An O atom (bonded to 1 In, 1 Ga and 1 Zn; 3.97 Å from the defect) at an O vacancy holding two H (charge 0; as two H on metals; the missing O was bonded to 1 Ga and 2 Zn; nearest metals Ga at 1.8 Å, Zn at 2.0 Å, Zn at 2.8 Å, In at 2.9 Å and Ga at 3.7 Å) in low-density amorphous InGaZnO4 (4.75 g/cm³) was studied in HSE06 on r2SCAN geometries (remark: such values missed their lab check; a learned potential made the glass), where its ¹⁷O quadrupole coupling C_Q (eQV_zz/h) equals 3.63 MHz.